DFT results

[r2SCAN+rVV10] C7H10N2O [Pca21]: mean Bader charge (C) = 0.34 e, mean Bader charge (H) = 0.15 e, mean Bader charge (O) = -1.20 e, mean Bader charge (N) = -1.32 e
[r2SCAN meta-GGA] calcite-type GaBO3 [R-3c]: hole mass (in the ab plane) = 2.1 m_e, hole mass (along c) = 3.4 m_e
[r2SCAN+rVV10] LiHg₂I [Cmcm, no. 63]: field gradient Vzz (Li) = 0.02 ×10²¹ V/m², field gradient Vzz (I) = 3.98 ×10²¹ V/m², field gradient's asymmetry (I) = 0.96, quadrupole coupling size (I) = 66.2 MHz, highest NQR line (I) = 17.6 MHz
[r2SCAN meta-GGA] Gd₃AlC [Pm3̄m, no. 221]: plasma frequency = 0.46 eV, rms Fermi velocity = 2.01 ×10⁵ m/s, resistivity times mean free path = 528 ×10⁻¹⁶ Ω m²